RbTaF₆ [Fm3̄m, No. 225] was studied in SG4 (remark: without LO-TO splitting), where its maximum zone-center phonon frequency (no LO-TO splitting) equals 682 cm-1.
AlBP2 [P-4m2] was studied in r2SCAN meta-GGA (remark: without LO-TO splitting), where its maximum zone-center phonon frequency (no LO-TO splitting) equals 702 cm-1.
TaRuCo [P6₃/mmc, No. 194] was studied in r2SCAN meta-GGA (remark: without LO-TO splitting), where its maximum zone-center phonon frequency (no LO-TO splitting) equals 270 cm-1.
YHBrI [P6₃mc, No. 186] (pressurized to 1 GPa) was studied in r²SCAN+D3(BJ) (remark: without LO-TO splitting), where its maximum zone-center phonon frequency (no LO-TO splitting) equals 1040 cm-1.